DFT results

formula; space group; system; method; remark; surface energy per unit area [J/m^2]
Sc2NO(110) surface; C2/c, monoclinic; 9.5 Å thick layer; LDA; doubtful: it includes the strain energy of another functional's geometry; 2.36
Pt3Ag(11-20) surface; R-3m, rhombohedral; 6.9 Å thick layer; r²SCAN+SOC; doubtful: it includes the strain energy of another functional's geometry; 1.87
NaScS2(11-20) surface; R-3m, rhombohedral; 5.6 Å thick layer; r2SCAN; -; 0.97
Mg8Pd2Sn3; Cmmm; (100) surface, 4.3 Å film; PBEsol; -; 0.62
Nb4Ru(110) surface; C2/m, monoclinic; 12.7 Å thick layer; MACE-MPA-0 (machine-learned potential); -; 2.40
WAs2; Cmc21; (110) surface, 12.6 Å film; PET-OMat-S (machine-learned potential); -; 1.55
Sr4RhPt(001) surface; C2/c, monoclinic; 5.6 Å thick layer; vdW-DF2; doubtful: it includes the strain energy of another functional's geometry; 0.33
YRhPO; P4/nmm; (100) surface, 5.9 Å film; MACE-MPA-0 (machine-learned potential); -; 1.12
TiNb3CN3(11-20) surface; R3m, rhombohedral; 7.7 Å thick layer; r2SCAN; -; 2.64
IrAsTe; P213; (001) surface, 15.4 Å film; HSE06; -; 1.22
HfAuCuIn; F-43m; (110) surface, 6.9 Å film; r2SCAN; -; 1.33
Sc4AgCu2Ga; R-3m; (10-10) surface, 6.7 Å film; vdW-DF2; doubtful: it includes the strain energy of another functional's geometry; 1.27